compound & theory & remark & result \\
\hline
TiN(001) on N-ended Ta2N(−12−11) (ε-Fe2N structure) & r2SCAN+rVV10 & - & interfacial work of separation 2.35 J m⁻²; work of adhesion (limited to the metal's work of cohesion) 2.35 J m⁻²; equilibrium contact angle 71 °; interfacial separation 1.69 Å \\
Fm-3m ErAs(100) on C2/m As2Te3(100) & r2SCAN+rVV10 & this method failed a lab check: work of separation & interfacial work of separation 0.42 J m⁻² \\
crystalline Ti3NbC4 on amorphous ZrO2 & DFT (r2SCAN) & a learned potential made the glass & electrode work function (WF) after interface cleavage 3.856 eV; unrelaxed W_sep 1.586 J m⁻² \\
monolayer BiOI on Ag(111) & r2SCAN+rVV10 & - & unrelaxed work of adhesion 0.459 J m⁻²; interfacial spacing 2.988 Å; contact work function 4.447 eV; sheet-induced vacuum level shift -0.252 eV \\
MoSi2(110)/1L-PdS2 contact & r2SCAN+rVV10 with HSE06 band edges & the sheet didn't stay whole; this method failed a lab check: a barrier's change between two contacts, against spectra & Schottky barrier Φ_n 0.704 eV; Schottky barrier Φ_p 1.533 eV \\
TiCoSb(110) (F-43m)/CuGaSe2(101) (I-42d) heterostructure & r2SCAN+rVV10 with HSE06 band edges & - & valence band lineup (film measured from the substrate) 0.26 eV; conduction band lineup (film measured from the substrate) 0.30 eV \\
WIr3/GaAs(001) interface & DFT (r2SCAN) & - & interface energy 1.62 J m⁻² \\
V2Ga5/ZnO(10-10) interface & DFT (r2SCAN) & - & interface energy -0.05 J m⁻² \\
MgAg(110) (Pm-3m) contact on Cu2HgGeS4(001) (I-42m) & r2SCAN+rVV10 with HSE06 band edges & this method failed a lab check: a barrier's change between two metals on one substrate & Schottky barrier Φ_n -0.05 eV; Schottky barrier Φ_p 1.13 eV \\
Ni(111) bonded to ThO2(110) & r2SCAN+rVV10 & - & interfacial separation 2.17 Å \\
Ti5Sn3/Ga2AsP(110) interface & DFT (r2SCAN) & - & interface energy -0.03 J m⁻² \\
monolayer PdSe2 on Ti(10-10) & r2SCAN+rVV10 with HSE06 band edges & the sheet didn't stay whole; this method failed a lab check: a barrier's change between two contacts, against spectra & Schottky barrier Φ_n 1.294 eV; Schottky barrier Φ_p 0.951 eV \\
CaF2(111) (Fm-3m) on top of NiSi2(111) (Fm-3m) & r2SCAN+rVV10 & an idealized interface; this method failed its lab check & inverse interfacial capacitance density in the optical limit 3.1 m²/F; ΔEOT (frozen ions) 1.1 Å \\
bilayer with HfS2 on top of WSTe & r2SCAN+rVV10 & unreliable, as it has next to no gap & adhesion energy 16.78 meV/Å^2; interlayer spacing 3.625 Å; interface dipole 0.638 eV \\
crystalline Hf3TaC4/a-Al2O3 stack, with 7 interfacial O atoms per nm² & DFT (r2SCAN) & a learned potential made the glass; this method failed its lab check & effective work function 3.999 eV \\
MoO2(010) (P2_1/c) contact on Ge(100) (Fd-3m) & r2SCAN+rVV10 with HSE06 band edges & this method failed a lab check: a barrier's change between two metals on one substrate & Schottky barrier Φ_n 0.88 eV; Schottky barrier Φ_p -0.21 eV \\
Ba0.5Sr0.5Hf0.75Ti0.25O3/KNbO3 (substrate: Ba0.5Sr0.5Hf0.75Ti0.25O3(001)) & a dielectric-dependent hybrid+SOC & this method failed a lab check: barrier for electrons & conduction band lineup (second layer measured from the first layer) -1.347 eV \\
InP/In0.375Al0.4375Ga0.1875As (substrate: InP(001)) & HSE06+SOC & - & conduction band lineup (second layer measured from the first layer) 0.158 eV; valence band lineup (first layer measured from the second layer) -0.266 eV; calculated band gap of the first layer 1.384 eV; calculated band gap of the second layer 1.276 eV \\
VZn3/AlN(0001) interface & DFT (r2SCAN) & - & interface energy 1.56 J m⁻² \\
Cu3NbS4(100) (P-43m)/Zn3P2(001) (P4_2/nmc) heterostructure & r2SCAN+rVV10 with HSE06 band edges & - & valence band lineup (film measured from the substrate) -1.65 eV; conduction band lineup (film measured from the substrate) -0.24 eV \\
Sb(0001) (R-3m) on top of K2S(111) (Fm-3m) & r2SCAN+rVV10 & - & shortest film–substrate distance 3.45 Å; interface dipole 1.35 eV \\
Cu2SnS3(010) (Cc) on top of PbSe(110) (Fm-3m) & r2SCAN+rVV10 & - & interfacial work of separation 0.60 J m⁻²; shortest film–substrate distance 2.58 Å; interface dipole 0.58 eV \\
Ag2BaGeS4(001) (I-42m) on top of BaSe(100) (Fm-3m) & r2SCAN+rVV10 & - & interfacial work of separation 0.54 J m⁻²; shortest film–substrate distance 2.72 Å; interface dipole 1.00 eV \\
Sc2Pt/InGaP2(001) interface & DFT (r2SCAN) & - & interface energy -0.77 J m⁻² \\